Simulation summary

At the DFT (r2SCAN) level, Al in dilute solid solution in 4H hexagonal Ag (remark: it replaces Ag) shows an enthalpy of solution from the pure element of -0.15 eV, a ΔH_sol at saturation of 0.16 eV and a solute relaxation volume of -2.6 Å³ per solute atom. At the r²SCAN+rVV10 with HSE06 band edges level, Sc on Sb's site in ScSbTe3 (Pnma) (in the growth that favours it most) shows a formation energy at the VBM for charge state 0 of 0.68 eV.